Simulation summary

crystal & space group & method & static k value \\
\hline
Er1 Na1 O6 Ti2 & Pmn2$_1$ & r2SCANh & 79.6 \\
In1 Mg1 Na4 O12 P3 & R3c & HSE06 & 9.1 \\
B2 O5 Sr1 Zn1 & C2/c & r2SCANh & 13.9 \\
kesterite copper zinc germanium sulfide & - & r2SCANh & 9.2 \\
SiSe & Cmcm & B3LYP & 5.2 \\
stannite Cu$_2$CdSiTe$_4$ & I-42m & r2SCANh & 11.2 \\
sodium hexahydroxyplatinate & R-3 & r2SCAN+rVV10 & 6.2 \\
K2 O8 W1 & R-3c & r2SCANh & 7.1 \\
Zn3BeS4 & R3m & r2SCAN & 8.4 \\
Bi2 Nb1 O9 Sm1 Ti1 & P2$_1$ & HSEsol & 59.7 \\
ZnHf2O5 & Cmcm & HSE06 & 21.3 \\
scheelite-type yttrium arsenate & I4$_1$/a & r2SCAN & 12.2 \\